Calculated properties

Crystal & Symmetry & Functional & Result \\
\hline
TcO$_2$F & Imma & r2SCAN meta-GGA & ε$_2$^inter(3 eV) 2.4; ε$_2$^inter(5 eV) 3.5 \\
Ti$_5$In$_2$Sb & I4/mmm & r2SCAN meta-GGA & Fermi-level DOS projected onto Ti 3d orbitals (per eV per Ti atom) 1.10; Fermi-level DOS projected onto In 5s orbitals (per eV per In atom) 0.014; Fermi-level DOS projected onto In 5p orbitals (per eV per In atom) 0.21; Fermi-level DOS projected onto Sb 5s orbitals (per eV per Sb atom) 0.003; Fermi-level DOS projected onto Sb 5p orbitals (per eV per Sb atom) 0.074 \\